First-principles data

Within r2SCAN, orthorhombic Ba3Pd2Ag2 in Immm is found to have a magnetic moment of 0.00 μB/atom.
Within r2SCAN, tetragonal ErOsSi in P4/nmm (remark: 4f moments left out) is found to have a magnetic moment of 0.00 μB/atom.
B2 rubidium hydride was studied in r2SCAN, where its magnetic moment equals 0.00 μB/atom.
Within r2SCAN, LiLuO2 in I41/amd is found to have a magnetic moment of 0.00 μB/atom.
Within r2SCAN, monoclinic LaTh3N5 in Cm is found to have a magnetic moment of 0.00 μB/atom.
tetragonal Sr2MgNi2 in P4/mbm was studied in r2SCAN, where its magnetic moment equals 0.11 μB/atom.
Within r²SCAN+rVV10, rock-salt YSe in Fm-3m is found to have a magnetic moment of 0.00 μB/atom.
Within PBE, hexagonal KZnSb in P6_3/mmc is found to have a magnetic moment of 0.00 μB/atom.
Within PBE, CsCl-type YPd is found to have a magnetic moment of 0.00 μB/atom.
Within r²SCAN+rVV10, trigonal Rb2BaTe2 in P-3m1 is found to have a magnetic moment of 0.00 μB/atom.
Within r2SCAN, tetragonal PrCo4B4 in P4_2/n (remark: 4f moments left out; the magnetic order is undecided) is found to have a magnetic moment of 0.00 μB/atom.
hexagonal ScOsGe in P-62m was studied in r2SCAN, where its magnetic moment equals 0.00 μB/atom.
rhombohedral AlB in R-3m was studied in r2SCAN, where its magnetic moment equals 0.00 μB/atom.
LuMg2 in P4/nmm was studied in PBE, where its magnetic moment equals 0.00 μB/atom.
ZnGeF6 in R-3 was studied in r2SCAN, where its magnetic moment equals 0.00 μB/atom.
Within BEEF-vdW, ZrGe2 in Cmcm is found to have a magnetic moment of 0.00 μB/atom.
Within r2SCAN, tetragonal NdCoGe3 in I4mm (remark: 4f moments left out) is found to have a magnetic moment of 0.00 μB/atom.
Within r2SCAN, Ag4O(SeO4) in I-4 is found to have a magnetic moment of 0.00 μB/atom.
Within r2SCAN, Li11Ir7Pt4Ga22 in C2/m is found to have a magnetic moment of 0.00 μB/atom.
Within r2SCAN, monoclinic Ni12Sn3Te2 in C2/m is found to have a magnetic moment of 0.00 μB/atom.
trigonal TiTeSe in P3m1 was studied in rev-vdW-DF2, where its magnetic moment equals 0.00 μB/atom.
rhombohedral AlTeI in R-3m was studied in r²SCAN+rVV10, where its magnetic moment equals 0.00 μB/atom.
Within r2SCAN, trigonal Li4Cu4P3 in P-3m1 is found to have a magnetic moment of 0.00 μB/atom.
Within PBE, Ba2Pt2Cd in Immm is found to have a magnetic moment of 0.00 μB/atom.
Within r²SCAN+rVV10, monoclinic PbTiO4 in P2/c is found to have a magnetic moment of 0.00 μB/atom.
Within r²SCAN+rVV10, tetragonal CsHf3Sb2 in P4/mmm is found to have a magnetic moment of 0.00 μB/atom.
Within HSE06+D3, ZnInIO6 in P42nm is found to have a magnetic moment of 0.00 μB/atom.
Within r2SCAN, UIn3 in Pm-3m is found to have a magnetic moment of 0.00 μB/atom.
rhombohedral potassium lutetium sulfide in R-3m was studied in r²SCAN+rVV10, where its magnetic moment equals 0.00 μB/atom.
trigonal Y3BPI in P3m1 was studied in r2SCAN (remark: the magnetic order is undecided), where its magnetic moment equals 0.00 μB/atom.
Within r2SCAN, orthorhombic CsLi2H3 in Cmcm is found to have a magnetic moment of 0.00 μB/atom.
rhombohedral AgScSe2 in R-3m was studied in r²SCAN+rVV10, where its magnetic moment equals 0.00 μB/atom.